Calculated properties

[RPBE//rev-vdW-DF2] the reaction Rh(CH2CHCH2)(CO)2* → Rh(CO)2* + CH2CHCH2* on Rh(211) precovered with 11.2 H per nm², 1.07 nm² cell: energy barrier for the surface reaction from the adsorbed initial state = 0.24 eV, TS energy vs. gas-phase reactant = -0.89 eV
[optB88-vdW//rev-vdW-DF2] elementary step HCOOH* → HCO* + OH* over Mo(110) in the presence of 7.1 preadsorbed CO species per nm², 1.12 nm² cell (remark: the same calculation in rev-vdW-DF2 missed its lab check on clean surfaces' barriers): energy barrier for the surface reaction from the adsorbed initial state = 0.31 eV, change in apparent activation energy relative to the clean surface, both measured from the gas phase = 0.25 eV
[r2SCAN+rVV10//rev-vdW-DF2] HCHO(ad) → CH2(ad) + O(ad) on Cp/Ir(111) (Cp precoverage 1.9 × 10¹⁴ cm⁻²), 1.61 nm² cell (remark: the same calculation in rev-vdW-DF2 missed its lab check on clean surfaces' barriers; the layer has a lower arrangement that the search missed): energy barrier for the surface reaction from the adsorbed initial state = 1.09 eV